Calculated properties

When ordered Mg0.5Hg0.5S in P-4m2, No. 115 (+2% biaxial strain in the (001) plane, other dimensions held) is calculated with DFT-PBE, the conduction-band effective mass is 0.14 m_e.